{"compound": "Ag2CdZn3Ga2S8", "space_group": "P1", "system": "Nd on Cd's site", "method": "hybrid DFT (HSE06)", "remark": "4f levels left out", "donor level (+1/0) above E_v [eV]": 2.63, "donor level (+1/0) below E_c [eV]": 0.04}
{"compound": "β-Ga2O3", "system": "zinc-for-gallium substitution paired with a zinc-for-gallium substitution", "method": "hybrid DFT (HSE06)", "acceptor level (0/-1) above E_v [eV]": 1.33, "acceptor level (0/-1) below E_c [eV]": 2.86, "double acceptor level (-1/-2) above E_v [eV]": 1.71, "double acceptor level (-1/-2) below E_c [eV]": 2.48}
{"compound": "monoclinic V2O3(SeO4)2", "space_group": "#15", "system": "sulfur-for-oxygen substitution, site 8f at 0.1 0.11 0.62", "method": "r2SCAN with HSE06 band edges", "remark": "further charges may be stable", "transition level (+4/+2) above E_v [eV]": 1.30, "transition level (+4/+2) below E_c [eV]": 2.43, "transition level (+2/0) above E_v [eV]": 1.94, "transition level (+2/0) below E_c [eV]": 1.80}
{"compound": "chalcopyrite-ordered GaSb0.5As0.5", "system": "hydrogen at an interstitial site", "method": "r2SCAN+rVV10 with HSE06 band edges", "transition level (+1/-1) above E_v [eV]": 0.50, "transition level (+1/-1) below E_c [eV]": 0.57}
{"compound": "orthorhombic BiSbSe3", "space_group": "#62", "system": "selenium antisite on the antimony site", "method": "r2SCAN+rVV10 with HSE06 band edges", "donor level (+1/0) above E_v [eV]": 0.73, "donor level (+1/0) below E_c [eV]": 0.60, "acceptor level (0/-1) above E_v [eV]": 0.81, "acceptor level (0/-1) below E_c [eV]": 0.53}
{"compound": "orthorhombic Sr2MgBiSb", "space_group": "#36", "system": "carbon-for-antimony substitution", "method": "r2SCAN+rVV10 with HSE06 band edges", "acceptor level (0/-1) above E_v [eV]": 0.49, "acceptor level (0/-1) below E_c [eV]": 0.68}
{"compound": "monoclinic ZrO2", "system": "scandium-for-zirconium substitution paired with an oxygen vacancy", "method": "PBE0", "remark": "at or just beyond a band edge in HSE06", "double acceptor level (-1/-2) above E_v [eV]": 5.61, "double acceptor level (-1/-2) below E_c [eV]": 0.36}
{"compound": "triclinic ordered Hf0.875Zr0.125O2", "space_group": "#2", "system": "zirconium self-interstitial", "method": "r2SCAN with HSE06 band edges", "remark": "further charges may be stable", "donor level (+1/0) above E_v [eV]": 4.38, "donor level (+1/0) below E_c [eV]": 1.21}
{"compound": "trigonal DyAl3Cl12", "space_group": "#151", "system": "chlorine self-interstitial", "method": "r2SCAN+rVV10 with HSE06 band edges", "remark": "4f levels left out", "donor level (+1/0) above E_v [eV]": 1.37, "donor level (+1/0) below E_c [eV]": 4.33, "acceptor level (0/-1) above E_v [eV]": 1.41, "acceptor level (0/-1) below E_c [eV]": 4.29}
{"compound": "orthorhombic SrMgGe", "space_group": "#62", "system": "arsenic-for-germanium substitution", "method": "r2SCAN with HSE06 band edges", "remark": "further charges may be stable", "donor level (+1/0) above E_v [eV]": 0.39, "donor level (+1/0) below E_c [eV]": 0.01}
{"compound": "monoclinic Ca3Al2P4", "space_group": "#15", "system": "phosphorus vacancy, site 8f at 0.16 0.09 0.94", "method": "DD-RSH-CAM", "triple donor level (+3/+2) above E_v [eV]": 0.17, "triple donor level (+3/+2) below E_c [eV]": 1.95, "double donor level (+2/+1) above E_v [eV]": 0.24, "double donor level (+2/+1) below E_c [eV]": 1.88, "donor level (+1/0) above E_v [eV]": 1.54, "donor level (+1/0) below E_c [eV]": 0.58}
{"compound": "tetragonal CaZrV2O8", "space_group": "#119", "system": "lanthanum-for-calcium substitution", "method": "r2SCAN with HSE06 band edges", "remark": "further charges may be stable", "donor level (+1/0) above E_v [eV]": 3.52, "donor level (+1/0) below E_c [eV]": 0.46}
{"compound": "MgSn2O5", "space_group": "Cmcm", "system": "N on O's site, site 8f at 0 0.31 0.06", "method": "hybrid DFT (HSE06)", "acceptor level (0/-1) above E_v [eV]": 2.06, "acceptor level (0/-1) below E_c [eV]": 1.54}
{"compound": "Mg3ZnO4", "space_group": "Cmmm", "system": "interstitial Mg", "method": "hybrid DFT (HSE06)", "remark": "further charges may be stable", "double donor level (+2/+1) above E_v [eV]": 4.61, "double donor level (+2/+1) below E_c [eV]": 0.68}
{"compound": "monoclinic Ga4TiO8", "space_group": "#12", "system": "titanium antisite on the gallium site, site 4i at 0.24 0 0.64", "method": "r2SCAN with HSE06 band edges", "remark": "further charges may be stable", "donor level (+1/0) above E_v [eV]": 3.57, "donor level (+1/0) below E_c [eV]": 0.69}
{"compound": "HgCdO2", "space_group": "R-3m", "system": "N on O's site", "method": "r2SCAN with HSE06 band edges", "acceptor level (0/-1) above E_v [eV]": 1.65, "acceptor level (0/-1) below E_c [eV]": 0.27}